According to BEEF-vdW, a (110)-oriented ScZrRuCo surface (F-43m, #216) (d_slab = 6.7 Å) has an E_vac − EF of 4.31 eV. According to r²SCAN, the (110) surface of Zr2MoAu (P4/mmm) (4.8 Å film) has an E_vac − EF of 3.93 eV.